First-principles data

Compound & Space group & Case & Method & Remark & Result \\
\hline
Ca$_{2}$HfO$_{4}$ & P4$_{1}$22 & - & HSE06 hybrid DFT & - & calculated smallest valence-to-conduction band separation at the same k-point 5.94 eV \\
(01-15)-oriented ScNbFe$_{3}$Ni surface & R3m & - & r2SCAN meta-GGA & - & γ$_{surf}$ 2.32 J/m^2 \\
PbBi$_{6}$O$_{8}$(SO$_{4}$)$_{3}$ & P-1 & - & r2SCAN meta-GGA & - & net magnetization 0.00 μ_B/atom \\
Ba6Pd5 & R-3 & (0001) surface & r2SCAN meta-GGA & perhaps lowered by a distortion & γ$_{surf}$ 0.30 J/m^2 \\